1. Au2AgCa3PSb2 in Pm: PET-OMat-S (machine-learned potential) bulk modulus 56 GPa
2. PtSnS2Se2 in C2/m: vdW-DF2 energy of formation -0.43 eV per atom
3. alpha-BiB3O6, neutral F interstitial, periodic cell with 30 atoms: DFT (PBE) largest shift of a host atom 0.376 Å
4. CaBr2, neutral Br-site vacancy in a sheet, 36-atom simulation cell, Br-rich chemical potentials: r2SCAN meta-GGA defect formation energy 4.46 eV
5. SiGeO4 in P21, (100) surface, 8.8 Å film: DFT (PBEsol) ionization potential 7.07 eV
6. In5N2As3 in R3m: PET-OMAD-S (machine-learned potential) lowest optical phonon at the zone centre (negative if imaginary) 27.42 cm⁻¹
7. InCuSTe in R3m: r2SCAN meta-GGA density of states within about 0.4 eV of the Fermi level 0.247 states/eV per atom
8. CoZrH3 in Cmcm: DFT (PBEsol) density of states within about 0.4 eV of the Fermi level 0.455 states/eV per atom
9. Sb2Te3 in Pnma, two-dimensional structure, 1-layer: PBE+D3(BJ) cleavage energy 0.45 J/m²
10. Y2MgGeSb in Pmc21: PW91 (remark: doubtful: it includes the strain energy of another functional's geometry) energy of formation -0.77 eV per atom
11. 2H-WTe2 in P63/mmc: rVV10 (remark: doubtful) hole mass (harmonic mean over directions) 0.491 m_e
12. NbVN2 in P3m1, (11-20)-oriented surface, 4.7 Å thin film: DFT (PBEsol) calculated band gap 0.00 eV
13. Ta2AsP in Imm2: r2SCAN meta-GGA (remark: doubtful: it includes the strain energy of another functional's geometry) energy of formation -0.81 eV per atom
14. MoTa in Cmmm, (100)-oriented surface, 6.5 Å thin film: EAM (force field) surface energy 2.49 J/m²
15. InAl2N3 in P-3m1: HSE06 hybrid DFT calculated smallest direct gap 3.961 eV
16. AlCrB3 in Cm, C substitutional on B (site 2 of 3), on 1 of 18 sublattice sites: DFT (PBEsol) density of states within about 0.4 eV of the Fermi level 0.260 states/eV per atom